DFT results

At the HISS level, a three-Ga-backed As dangling-bond trap near the HfO2-on-GaAs(110) interface (1.3 Å into the GaAs from interface 1, the upper (110) face of GaAs against HfO2, total charge 0, reaction: As• + H2 → As-H + H) (remark: one path at one site in one model; the released atom ends up bonded, not free; an end point may not be fully relaxed; not checked against measurements) shows an energy of the transition state relative to the neutral passivated site alone and a free H atom of -0.48 eV and an energy of the final state relative to the neutral passivated site alone and a free H atom of -0.63 eV.